Task: estimate the r2SCAN+rVV10 result for an inhibitor layer of tris(dimethylamino)(methyl)silane (bound by SiMe(NMe2)3 + H* → SiC5H15N2* + C2H7N) on a-HfO$_2$ with an OH site density of 6.7 sites/nm² (1.19 nm² cell, 0.8 molecules per nm²) (remark: one patch of a glass that a learned potential made; this layer may not form).
Answer: energy of the highest occupied electronic state of the slab with respect to the vacuum level -5.26 eV and E$_{CBM}$ − E$_{vac}$ of the slab -0.94 eV

Q: What does r2SCAN+rVV10 give for a full inhibitor layer of 2,2,6,6-tetramethyl-3,5-heptanedione (enol) (bound by Hthd + NH2* → C11H19O2* + NH3) on amorphous Si$_3$N$_4$ with 4.3×10¹⁴ cm⁻² NH$_2$ and 4.3×10¹⁴ cm⁻² NH (1.16 nm² cell, 1.7 molecules per nm²) (remark: one patch of a glass that a learned potential made; the slab has a lower form; this layer may not form)?
A: The energy of the highest occupied electronic state of the slab with respect to the vacuum level is -4.31 eV and the E$_{CBM}$ − E$_{vac}$ of the slab is -1.85 eV.